Simulation summary

| compound | space group | system | functional | remark | quadrupole coupling eQVzz/h of ¹⁴N [MHz] | net spin on the atom (in its Voronoi cell) [electrons] |
|---|---|---|---|---|---|---|
| β-Si<sub>3</sub>N<sub>4</sub> | - | Hg<sub>Si</sub> center, charge -3, spin 1/2, about Cs symmetry, nucleus: N with 3 Si at 1.74 to 1.76 Å, 3.15 Å from the atom with the most spin | r2SCAN on HSE06 geometries | this charge is never the stable one | -2.47 | 0.050 |
| α-GaN | - | (V<sub>Ga</sub>–In<sub>Ga</sub>) defect complex, charge -2, spin 1/2, about Cs symmetry, nucleus: N with 2 Ga at 1.90 Å and 1 In at 2.07 Å, with the most spin | r2SCAN on HSE06 geometries | - | 3.54 | 0.763 |
| BN | F-43m | S on N's site next to interstitial H, charge +1, spin 1/2, about Cs symmetry, nucleus: N with 4 B at 1.52 to 1.58 Å, 3.92 Å from the atom with the most spin | r2SCAN on HSE06 geometries | this charge is never the stable one | -0.53 | 0.014 |
| wurtzite AlN | P63mc | Li on Al's site next to S on N's site, charge +2, spin 3/2, about C3v symmetry, nucleus: N with 3 Al at 1.90 to 1.94 Å and 1 Li at 2.05 Å, with the most spin, mean of 3 alike | r2SCAN on HSE06 geometries | the ground state is unsure | 5.14 | 0.720 |
| sinoite (Si<sub>2</sub>N<sub>2</sub>O) | - | Bi<sub>Si</sub> center, charge -2, spin 1/2, about C1 symmetry, nucleus: N with 2 Si at 1.67 to 1.68 Å and 1 Bi at 2.24 Å, 2.24 Å from the atom with the most spin | r2SCAN on HSE06 geometries | this charge is never the stable one | -2.24 | 0.043 |
| monoclinic HfO<sub>2</sub> | P2<sub>1</sub>/c, #14 | (Sc<sub>Hf</sub>–N<sub>O</sub>) defect complex, charge +1, spin 1/2, on the O site with 3 Hf at a mean 2.08 Å, about C1 symmetry, nucleus: N with 1 O at 1.39 Å, 1 Sc at 2.13 Å and 1 Hf at 2.22 Å, part of the defect and with the most spin | r2SCAN on HSE06 geometries | - | -7.29 | 0.777 |
| diamond-cubic Ge | Fd-3m, #227 | (N<sub>Ge</sub>–C<sub>Ge</sub>) defect complex, at the measured lattice, charge 0, spin 1/2, about C3v symmetry, nucleus: N with 3 Ge at 1.94 to 1.95 Å, part of the defect, 3.61 Å from the atom with the most spin | r2SCAN on HSE06 geometries | - | -4.55 | 0.011 |
| rutile GeO<sub>2</sub> | P4<sub>2</sub>/mnm, #136 | (N<sub>O</sub>–N<sub>O</sub>) defect complex, charge 0, spin 1, about C2h symmetry, nucleus: N with 3 Ge at 1.91 to 1.94 Å, part of the defect and with the most spin, mean of 2 alike | r2SCAN on HSE06 geometries | - | 3.67 | 0.875 |